DFT results

r²SCAN, averaged at 300 K gives KHfTiN3 (space group I4mm) an average effective mass of holes of 0.62 m_e.

r²SCAN, averaged at 300 K gives As1 O4 Sb1 (space group P2_1/m) an average effective mass of holes of 0.99 m_e.

r²SCAN+rVV10, averaged at 300 K predicts that sulvanite-type Cu3TaTe4 has an average effective mass of holes of 0.57 m_e.

r²SCAN+D4, averaged at 300 K gives Br2 C1 Lu2 (space group R-3m) an average effective mass of holes of 1.64 m_e.

r²SCAN+rVV10, averaged at 300 K predicts that Br2 Cr2 S1 Se1 (space group Pmm2) has an average effective mass of holes of 0.65 m_e.

r²SCAN, averaged at 300 K predicts that SiS2 (space group P-4m2) has an average effective mass of holes of 0.97 m_e.

r²SCAN, averaged at 300 K predicts that Bi12PoO20 (space group I23) has an average effective mass of holes of 22.60 m_e.

r²SCAN, averaged at 300 K predicts that the silver magnesium indium iodide AgMgInI6 (space group R3) has an average effective mass of holes of 2.82 m_e.